Calculated properties

- nickel (No. 223): PBEsol+DMFT long-time d-shell moment in the paramagnet (maximum over sites) 0.382 μ_B, max. d-shell μ_inst 1.041 μ_B, quasiparticle mass enhancement factor m*/m_b 2.510
- SiHBr3 (P63), at 4 GPa: rVV10 calculated electronic band gap 3.71 eV
- NiFeCaSi₂ (No. 119): vdW-DF2 calculated electronic band gap 0.00 eV
- TiNb₂Ca₃O₉ (No. 164): DFT (PBEsol) DOS within ~0.4 eV of E_F 0.212 states/eV per atom
- V₂HfC₂ (No. 166), uniaxial ε_[112̄0] = +3%, ε_⊥ = 0: DFT (PBEsol) DOS within ~0.2 eV of E_F 0.459 states/eV per atom, energy relative to the unstrained structure 12.61 meV per atom, uniaxial stress (+ tensile, − compressive) 11.63 GPa
- ZnRu₃Hf₄ (No. 123), at p = 4 GPa: DFT (PBEsol) DOS within ~0.2 eV of E_F 0.268 states/eV per atom
- NiPt2Cu5 (Pmmm): PET-OMat-S (machine-learned potential) (remark: without LO-TO splitting) highest-frequency Γ mode without LO–TO splitting 254 1/cm
- TaB₃ (No. 166): SCAN DOS within ~0.2 eV of E_F 0.079 states/eV per atom